Computed values

Q: What does rev-vdW-DF2 give for the reaction MoO2Cl2(g) + 3/8 (CH3)2NNH2(g) → Mo(s) + 3/4 CO2(g) + 3/8 N2(g) + 2 HCl(g) + 1/2 H2O(g) (remark: this method missed its lab check, putting depositions too far uphill)?
A: The electronic contribution to the reaction energy is 1.35 eV, the free energy change of the reaction at 200 °C, 1 bar of each gas is -0.25 eV, the free energy change of the reaction at 300 °C, 1 bar of each gas is -0.54 eV and the free energy change of the reaction at 400 °C, 1 bar of each gas is -0.83 eV.

Q: What does rev-vdW-DF2 give for the reaction Ru(PhEt)(chd)(g) + 22 O3(g) → Ru(s) + C6H6(g) + 8 CO2(g) + 22 O2(g) + 6 H2O(g) (PhEt: ethylbenzene, chd: 1,3-cyclohexadiene) (remark: this method missed its lab check, putting depositions too far uphill)?
A: The electronic contribution to the reaction energy is -74.85 eV, the free energy change of the reaction at 200 °C, 1 bar of each gas is -84.32 eV, the free energy change of the reaction at 300 °C, 1 bar of each gas is -86.36 eV and the free energy change of the reaction at 400 °C, 1 bar of each gas is -88.35 eV.